Simulation summary

formula; space group; case; method; result
NbVW2; No. 216; -; DFT (LDA); "DOS within ~0.2 eV of EF 0.708 states/eV per atom; ⟨vF⟩ 6.478 10⁵ m/s"
Ni2B; No. 140; at p = 1.5 GPa; DFT (PBEsol); DOS within ~0.2 eV of EF 0.603 states/eV per atom